Computed values

P21/c Pt5Se4(001) on I-42d MgGeAs2(110) by r2SCAN+rVV10 (remark: this method failed a lab check: work of separation) → ideal work of separation (W_sep) 1.09 J/m²
Ge0.90625Si0.09375/AlAs heterojunction on a (110) Ge substrate by HSE06+SOC (remark: this method failed a lab check: barrier for electrons) → CBM of AlAs relative to Ge0.90625Si0.09375 0.003 eV
SrCaSi(001) [Pnma] on TlCl(110) [Pm-3m] by r2SCAN+rVV10 with HSE06 band edges → VBM of SrCaSi relative to TlCl 2.26 eV, CBM of SrCaSi relative to TlCl 0.83 eV
K2Te(110) [Fm-3m] grown on BaO2(001) [I4/mmm] by r2SCAN+rVV10 → ideal work of separation (W_sep) 0.30 J/m², shortest interatomic distance across the interface 2.67 Å, interfacial dipole energy 0.09 eV
YCu5(0001) [P6/mmm] grown on GeSb2Te4(0001) [R-3m] by r2SCAN+rVV10 (remark: this method failed a lab check: work of separation) → ideal work of separation (W_sep) 1.50 J/m²
Na(110) on top of Ca-terminated CaTiO3(010) (orthorhombic perovskite structure) by r2SCAN+rVV10 → equilibrium interfacial distance d0 2.51 Å
Fm-3m Al(100) on Pm-3m Na3OCl(100) by r2SCAN+rVV10 → shortest interatomic distance across the interface 1.81 Å, interfacial dipole energy 2.87 eV
FeSi3/a-ZrO2 interface by r²SCAN (remark: a learned potential made the glass; this method failed a lab check: effective work function on HfO₂) → effective work function 3.944 eV